Computed values

- LiH3SO (space group #12): RPA@r2SCAN (remark: doubtful: the cell and its end members may not have kept one structure) energy of mixing from LiH3O2 and LiH3S2 in the C2/m structure 84.43 meV/atom
- Li2H6SO3 (space group Amm2): HSE06+D3 (remark: doubtful: the cell and its end members may not have kept one structure) energy of mixing from LiH3O2 and LiH3S2 in the C2/m structure 16.98 meV/atom